Calculated properties

SnSSe (space group P2) by r2SCAN+D3(BJ) -> volume 28 Å³/atom
Sc2CdSiO6 (space group R3) by MACE-MPA-0 (machine-learned potential) -> elastic constant C44 65.84 GPa, Poisson's ratio (Hill average) 0.298, longitudinal speed of sound in a polycrystal 7.270 km/s, transverse speed of sound in a polycrystal 3.901 km/s, elastic Debye temperature 582.3 K
Al4Ru5W (space group P4/mmm) by DFT-r2SCAN -> density of states within about 0.2 eV of the Fermi level 0.704 states/eV per atom
Al2Ga3Hf3 (space group Pmmm) by DFT-HSE06 -> density of states within about 0.2 eV of the Fermi level 0.356 states/eV per atom, shear modulus (Hill average) 76.64 GPa, Young's modulus (Hill average) 186.9 GPa, Poisson's ratio (Hill average) 0.220, longitudinal speed of sound in a polycrystal 4.792 km/s, transverse speed of sound in a polycrystal 2.872 km/s